DFT results

r2SCAN+rVV10 run on monoclinic (P21/c) ZrO2 with Al on 12.5% of the cation sites and W on 6.25% of the cation sites, stress-free, one quasi-random Zr26Al4W2O64 cell (remark: not checked against measurements) finished: mean optical permittivity = 4.80
GGA-PBEsol run on Sr-doped, O-deficient tetragonal Hf₀.₅Zr₀.₅O₂ (P42/nmc) with Sr on 3.12% of cation sites and compensating vacancies on 1.56% of O sites, epitaxial constraint: polar phase (001), biaxial strain -2%, orientation of lowest energy for this phase, 1 SQS, Zr₁₆Hf₁₅SrO₆₃ (remark: not checked against measurements) finished: mean optical permittivity = 5.32
r2SCAN+rVV10 run on monoclinic ZrO₂ (space group P21/c) with 6.25% Ge on the cation sublattice, the dopants stacked plane by plane in adjacent cation planes perpendicular to the c axis of the polar phase, variable-cell relaxation to zero stress, Zr₃₀Ge₂O₆₄ supercell (remark: not checked against measurements) finished: mean optical permittivity = 4.83
DFT-LDA run on tetragonal polymorph of ZrO₂ (P42/nmc) with cerium replacing 6.25% of the host cations, stress-free, Zr₃₀Ce₂O₆₄ SQS supercell, one configuration (remark: not checked against measurements) finished: mean optical permittivity = 5.76
GGA-PBEsol run on HfO₂:Zn (Pca2₁, 9.38% cation-site substitution, 4.69% of O sites vacant for charge balance), stress-free, Hf₂₉Zn₃O₆₁ SQS supercell, one configuration (remark: not checked against measurements) finished: mean optical permittivity = 5.04
HSE run on vacancy-compensated N-doped tetragonal Hf₀.₅Zr₀.₅O₂ (P42/nmc), with N on 6.25% of anion sites and vacancies on 3.12% of O sites, stress-free, Hf₁₆Zr₁₆O₅₈N₄ SQS supercell, one configuration (remark: not checked against measurements; the tetragonal cell is distorted, and is tetragonal only on average; the cell is held, and may deform if free) finished: mean optical permittivity = 4.76
r2SCAN+rVV10 run on Ti-substituted Pca2₁ ZrO₂, 6.25% of cation sites, stress-free, Zr₃₀Ti₂O₆₄ SQS supercell, one configuration (remark: not checked against measurements) finished: mean optical permittivity = 5.17
r²SCAN run on Y-doped, O-deficient tetragonal Hf₀.₅Zr₀.₅O₂ (P42/nmc) with Y on 12.5% of cation sites and compensating vacancies on 3.12% of O sites, epitaxial constraint: polar phase (001), biaxial strain -2%, orientation of lowest energy for this phase, 1 SQS, Hf₁₄Zr₁₄Y₄O₆₂ (remark: not checked against measurements; the tetragonal cell is distorted, and is tetragonal only on average) finished: mean optical permittivity = 4.76